Calculated properties

Task: estimate the TASK result for interstitial H near the interface of HfO2 on In-terminated InAs(001) (4.7 Å into the amorphous HfO2 from interface 2, the lower cation-terminated (001) face of InAs against HfO2, bonded to 1 O at charge +1, bonded to 2 Hf at charge -1) (remark: one site in one model; shallow levels aren't counted).
Answer: stable charge state across the InAs band gap 1 e